Task: estimate the GGA-PBEsol result for tin(IV) sulfide (I-42d, #122).
Answer: ΔE_f -0.3 eV/atom
Measurements on SnS2 (hexagonal, P-3m1) find a formation enthalpy of -153.6 kJ/mol, or -0.5307 eV/atom (298.15 K).

Q: What does GGA-PBEsol give for Li2CdSiTeSe3 (Cm, #8)?
A: The polycrystalline longitudinal sound velocity is 3.516 km s⁻¹, the shear sound speed (polycrystalline) is 1.774 km s⁻¹ and the Debye characteristic temperature from elastic data is 203.1 K.

Task: estimate the GGA-PBEsol result for an intermetallic MgLaNiAl(110) slab (Cmc21, #36) (7.9 Å thick film).
Answer: workfunction 4.0 eV

Task: estimate the r2SCAN+SOC result for a neutral Mg-on-Rh antisite in CaMg4Rh (Pmma) (24-atom cell, from the pure elements) (remark: doubtful: it includes the strain energy of another functional's geometry).
Answer: E_form 2.1 eV

Task: estimate the GGA-PBEsol result for the point defect Hf(Y) in yttrium aluminum germanide (YAlGe) (I4/mmm, #139) (on 1 of 10 sublattice sites).
Answer: ΔE_sub 0.9 eV

Task: estimate the r²SCAN result for the point defect P(Te) (site 1 of 6) in TiMo3Se2Te6 (P3m1, #156) (on 1 of 18 sublattice sites).
Answer: DOS within ~0.4 eV of E_F 0.313 states/eV per atom

Q: What does r2SCAN+SOC give for intermetallic La5Ag4Sn (P4/mmm, #123) (remark: doubtful: it includes the strain energy of another functional's geometry)?
A: The ΔE_f is -0.4 eV/atom.

Q: What does r²SCAN give for HfS2Cl2 (C2/m, #12) (remark: doubtful: it includes the strain energy of another functional's geometry)?
A: The ΔE_f is -1.6 eV/atom.

Q: What does HSE give for tetragonal strontium iron rhenium oxide (remark: doubtful)?
A: The maximum local spin moment is 4.096 Bohr magnetons.

Q: What does HSE give for the point defect Cu(Ni) in niobium nickel silicide (NbNi2Si2) (I4/mmm, #139) (on 1 of 10 sublattice sites)?
A: The DOS within ~0.4 eV of E_F is 0.293 states/eV per atom.

Q: What does HSE give for the point defect P(N) (next to 3 In and 1 Sc) in scandium indium aluminum nitride (Sc2In3AlN6) (P31m, #157) (on 1 of 18 sublattice sites) (remark: doubtful: it includes the strain energy of another functional's geometry)?
A: The ΔE_sub is 1.4 eV.

Task: estimate the PBEsol+D3 result for a caesium calcium iodide(10-10) slab (R-3c, #167) (10.0 Å thick film).
Answer: IP 5.8 eV

Task: estimate the r2SCAN+rVV10 result for the point defect Cu(i)× in ruthenium silver bismuth oxide (RuAgBi2O6) (R3, #146) (30-atom supercell).
Answer: calculated gap between the highest occupied and lowest unoccupied levels 0.000 eV

Task: estimate the DFT-LDA result for intermetallic Hf2TiNi (P4/mmm, #123) (remark: doubtful: it includes the strain energy of another functional's geometry).
Answer: ΔE_f -0.2 eV/atom

Task: estimate the AM05 result for the point defect Pd(Cu) (next to 3 Co, 6 Cu and 3 Ru) in intermetallic Ru3Co7Cu4 (P3m1, #156) (25% Pd-doped).
Answer: DOS within ~0.4 eV of E_F 0.997 states/eV per atom, spin polarisation near the Fermi level -30.18 %, net spin magnetic moment per cell 10.71 Bohr magnetons and maximum local spin moment 1.714 Bohr magnetons

Task: estimate the HSE result for the point defect V(P)× (site 2 of 3) in In5P3AsSb (Cm, #8) (30-atom supercell).
Answer: calculated largest energy gap near the Fermi level 0.311 eV and calculated gap between the highest occupied and lowest unoccupied levels 0.000 eV

Task: estimate the evGW@r2SCAN result for Pb substituting for Si in β-Y2Si2O7 (C2/m) (1 in 6).
Answer: calculated largest energy gap near the Fermi level 5.922 eV and calculated gap between the highest occupied and lowest unoccupied levels 5.922 eV

Q: What does GGA-PBEsol give for CdAlBiTe (R3m)?
A: The average volume per atom is 33 Å³ per atom.

Task: estimate the GGA-PBEsol result for an intermetallic Nb7Mo(100) slab (I4/mmm, #139) (4.6 Å thick film).
Answer: workfunction 4.5 eV

Task: estimate the r²SCAN result for the point defect Mg(W) in hexagonal tungsten monocarbide (6.25% Mg-doped).
Answer: a-axis lattice constant 2.924 Å, unit-cell edge length c 2.828 Å, average distance from the dopant site to its 6 nearest neighbors 2.290 Å and volumetric strain based on volume per atom 0.546 %

Q: What does GGA-PBEsol give for a lithium metatitanate(010) slab (C2/c, #15) (4.3 Å thick film)?
A: The IP is 6.1 eV.

Task: estimate the r²SCAN result for Mn substituting for Si (site 1 of 2) in B3Si (Imma) (1 in 16).
Answer: net spin magnetic moment per cell 3 Bohr magnetons and maximum local spin moment 3.259 Bohr magnetons

Q: What does GGA-PBEsol give for intermetallic La2IrPd (P21/m, #11)?
A: The a-axis lattice constant is 5.880 Å, the b is 4.358 Å, the unit-cell edge length c is 7.888 Å, the density is 10.08 g cm⁻³, the mean NN distance is 2.937 Å and the angle between the a and c axes of the conventional cell is 110.1 °.

Q: What does DFT-LDA give for the point defect V(Ta)× (site 3 of 3) in ordered TaAs0.4P0.6 (P-6m2, #187) (vs. pure elements, 30 atoms/cell) (remark: doubtful: it includes the strain energy of another functional's geometry)?
A: The E_form is 4.6 eV.

Task: estimate the r²SCAN result for an intermetallic IrCo6Ni5(001) slab (Immm, #71) (15.7 Å thick film).
Answer: surface energy per unit area 2.5 J/m²

Task: estimate the optB88-vdW result for the (100) face of calcium platinum palladium phosphide (Ca2Pt2Pd2P3) (I-4m2, #119) (8.2 Å thick film).
Answer: workfunction 4.4 eV

Q: What does BEEF-vdW give for the point defect Zn(As) in barium rhodium tin arsenide (BaRh2SnAs) (I4mm, #107) (on 1 of 5 sublattice sites) (remark: doubtful: it includes the strain energy of another functional's geometry)?
A: The ΔE_sub is 1.0 eV.

Task: estimate the PET-OMAD-S+D3(BJ) (machine-learned potential) result for the point defect Ti(V) in VTe2H (R3m, #160) (on 1 of 13 sublattice sites).
Answer: ΔE_sub -1.2 eV

Q: What does GGA-PBEsol give for a neutral Nb-on-Zr antisite in Zr2Nb2C3 (R-3m) (28-atom cell)?
A: The DOS within ~0.4 eV of E_F is 0.517 states/eV per atom.

Q: What does HISS give for an Au2GeSb(11-20) slab (R-3m, #166) (4.0 Å thick film)?
A: The calculated VBM–CBM gap is 0.0 eV.

Q: What does r2SCAN+D3(BJ) give for Bi substituting for Se (site 1 of 2) in HfZr3S6Se2 (Cm) (25% Bi)?
A: The calculated largest energy gap near the Fermi level is 0.358 eV and the calculated gap between the highest occupied and lowest unoccupied levels is 0.000 eV.

Q: What does r²SCAN give for the point defect V(Ge)× in palladium germanide (Pd2Ge) (I4/mmm, #139) (24-atom supercell, Pd-rich conditions)?
A: The E_form is 0.7 eV.